Calculated properties

SiGe (F-43m) with S on 1.56% of the Si sites (3.7×10²⁰ cm⁻³), ordered alloy, periodic array of neutral dopants, at the undoped r2SCAN lattice, site symmetry -43m, no spin-orbit coupling by LAK on r²SCAN geometries (remark: not checked against measurements; another form is close in energy, and other methods may prefer it; its carriers are neither clearly free nor bound) -> theoretical mean energy of the in-gap dopant band (VBM = 0) 0.90 eV, theoretical lower edge of the impurity band (IB) in the bandgap relative to E_V 0.53 eV, theoretical in-gap impurity band top (VBM = 0) 1.03 eV, filling fraction of the dopant-induced band in the gap 98 %, fraction of the in-gap impurity band localized on S 13 %, degree of localisation of the in-gap impurity band on the atoms neighbouring S 43 %